{"compound": "NiCu2", "space_group": "I4/mmm", "system": "(001) in-plane biaxial strain of +0.8%", "method": "PBE", "computed electronic band gap [eV]": 0.00}